| compound | space group | system | theory | mean distance from Sc to its 6 nearest neighbours [Å] | mean distance from In to its 6 nearest neighbours [Å] |
|---|---|---|---|---|---|
| monoclinic ScInTeSe | Pm | 2:2 superlattice | r2SCAN | 2.847 | 3.392 |